First-principles data

## SnPd5TeSe in Cmmm
MS-PBEl results
density of states within about 0.4 eV of the Fermi energy: 0.421 states/eV per atom

## CdSn7O8 in P4mm, Au substituting for Sn (site 1 of 7), 1 in 14
rVV10 results
remark: doubtful: the cells may differ in a second way, such as a distortion that only some of them made, so their differences needn't come from the stated change
density of states within about 0.4 eV of the Fermi energy: 0.116 states/eV per atom

## Hf2CN in R3m, neutral nitrogen vacancy defect, 28 atoms/cell
r²SCAN+SOC results
density of states within about 0.4 eV of the Fermi energy: 0.371 states/eV per atom

## MoY3C3 in Cmcm, neutral yttrium vacancy defect (site 2 of 2), 28 atoms/cell
HSE12s results
density of states within about 0.4 eV of the Fermi energy: 0.205 states/eV per atom

## Ni2LaGeN in C2/c, neutral germanium vacancy defect, 30 atoms/cell
r²SCAN+rVV10 results
density of states within about 0.4 eV of the Fermi energy: 0.669 states/eV per atom

## AgPd2Hf in P4/mmm, neutral silver vacancy defect, 32 atoms/cell
r2SCAN results
density of states within about 0.4 eV of the Fermi energy: 0.343 states/eV per atom

## TaCo4Cu in F-43m, Au substituting for Cu, 1 in 4
r2SCAN results
density of states within about 0.4 eV of the Fermi energy: 0.943 states/eV per atom
spin polarization near the Fermi level: -51.81 %
net μ_spin per cell: 22.77 μ_B
maximum spin magnetic moment on a single atom: 1.696 μ_B

## SnGe2 in Pmm2, neutral germanium vacancy defect (site 8 of 8), 24 atoms/cell
PBEsol results
density of states within about 0.4 eV of the Fermi energy: 0.269 states/eV per atom

## NbScC2 in P63/mmc, lanthanum on the scandium site, on 1 of 8 sublattice sites
optPBE-vdW results
density of states within about 0.4 eV of the Fermi energy: 0.296 states/eV per atom

## CuIr7 in Fm-3m, lithium on the copper site, on 1 of 4 sublattice sites
BLYP results
density of states within about 0.4 eV of the Fermi energy: 1.091 states/eV per atom

## Ti2WSi2C5 in R3m, germanium on the carbon site (site 3 of 5), on 1 of 20 sublattice sites
PBEsol results
density of states within about 0.4 eV of the Fermi energy: 0.333 states/eV per atom

## Nb3B2 in P4/mbm
r2SCAN results
density of states within about 0.4 eV of the Fermi energy: 0.295 states/eV per atom

## NbS in P-6m2
GFN1-xTB (tight binding) results
density of states within about 0.4 eV of the Fermi energy: 1.635 states/eV per atom

## NbPtGe in P21/m, neutral Nb vacancy (next to 5 Ge and 5 Pt), 36-atom cell
PBEsol results
density of states within about 0.4 eV of the Fermi energy: 0.572 states/eV per atom

## Ti5Te4 in I4/m, antimony on the titanium site (12-fold site), on 1 of 15 sublattice sites
SG4 results
density of states within about 0.4 eV of the Fermi energy: 0.755 states/eV per atom

## Cu3Sr2O5 in Cmmm, silver on the copper site (site 1 of 2), on 1 of 12 sublattice sites
HSE06 results
density of states within about 0.4 eV of the Fermi energy: 0.162 states/eV per atom

## FePdNi in P-6m2
r2SCAN results
density of states within about 0.4 eV of the Fermi energy: 0.733 states/eV per atom
spin polarization near the Fermi level: -64.21 %
maximum spin magnetic moment on a single atom: 3.184 μ_B

## Ni6ScSi6 in P-31m, copper on the nickel site, on 1 of 18 sublattice sites
r2SCAN results
density of states within about 0.4 eV of the Fermi energy: 0.464 states/eV per atom

## CuPd2 in I4/mmm
PBEsol results
density of states within about 0.4 eV of the Fermi energy: 1.165 states/eV per atom

## FeZrF6 in Fm-3m, neutral Zr vacancy, 32-atom cell
r²SCAN+rVV10 results
remark: doubtful: the run may have ended in a false, metastable or unconverged electronic or spin state
density of states within about 0.4 eV of the Fermi energy: 0.241 states/eV per atom

## Mo2TiWS8 in Pmm2
r²SCAN+D3(BJ)-ATM results
density of states within about 0.4 eV of the Fermi energy: 0.274 states/eV per atom

## TaZrCrC3 in Imm2
r2SCAN results
density of states within about 0.4 eV of the Fermi energy: 0.261 states/eV per atom
spin polarization near the Fermi level: 37.88 %
maximum spin magnetic moment on a single atom: 2.400 μ_B

## SnPd2Sc2 in P4/mbm, antimony on the tin site, on 1 of 6 sublattice sites
HSE06 results
density of states within about 0.4 eV of the Fermi energy: 0.424 states/eV per atom

## Cu2MnV6Ti6 in Fmmm
PBEsol results
density of states within about 0.4 eV of the Fermi energy: 1.188 states/eV per atom
Voigt–Reuss–Hill shear modulus: 51.25 GPa
Young's modulus E in the Hill approximation: 139.0 GPa
highest Γ-point phonon frequency of the simulation cell: 283.7 cm-1
ΔH_mix relative to Ti2V2Mn (I4/mmm) and Ti2V2Cu (I4/mmm): -0.649 meV atom⁻¹
Poisson's ratio from the Hill-averaged bulk and shear moduli: 0.356

## O3-NaTiS2 in R-3m
AM05 results
density of states within about 0.4 eV of the Fermi energy: 0.604 states/eV per atom

## MoCrC2 in P-3m1, V substituting for Cr (site 1 of 2), 1 in 8
r²SCAN+rVV10 results
density of states within about 0.4 eV of the Fermi energy: 0.494 states/eV per atom

## Cs2TcBr4I2 in I4/mmm, neutral Cs vacancy, 36-atom cell
vdW-DF3-opt1 results
remark: doubtful: a missing or small moment may come from starting with too little spin, or none
density of states within about 0.4 eV of the Fermi energy: 0.857 states/eV per atom

## Ge3Si in R-3, manganese on the silicon site, on 1 of 16 sublattice sites
LDA results
density of states within about 0.4 eV of the Fermi energy: 0.180 states/eV per atom
spin polarization near the Fermi level: -0.65 %
net μ_spin per cell: 3.701 μ_B
maximum spin magnetic moment on a single atom: 3.755 μ_B

## Nb4TaCN4 in I4mm, neutral niobium vacancy defect (site 1 of 4), 50 atoms/cell
PBEsol results
remark: doubtful: the average over energy may be far from the value at the Fermi level itself, and can even change the other way
density of states within about 0.4 eV of the Fermi energy: 0.383 states/eV per atom

## Ga4CaSr in F-43m, neutral strontium vacancy defect, 48 atoms/cell
r2SCAN results
remark: doubtful
density of states within about 0.4 eV of the Fermi energy: 0.506 states/eV per atom

## NiMnCaP2 in I-4m2, neutral manganese vacancy defect, 25 atoms/cell
r2SCAN results
remark: doubtful: it relaxed to a cell whose proportions differ from the given one's by over 8%
density of states within about 0.4 eV of the Fermi energy: 0.466 states/eV per atom

## BiTi2Sc2Sb in I4mm, lead on the antimony site, on 1 of 5 sublattice sites
LDA results
density of states within about 0.4 eV of the Fermi energy: 1.196 states/eV per atom